DFT results

compound & space group & theory & remark & result \\
\hline
Zr3Sc3Ru2Pt4 & I4/mmm & r²SCAN & without LO-TO splitting & maximum zone-center phonon frequency (no LO-TO splitting) 272 cm-1 \\
HgSnSe & Cmme & DFT-LDA & - & cell volume per atom 24.3 Å³/atom \\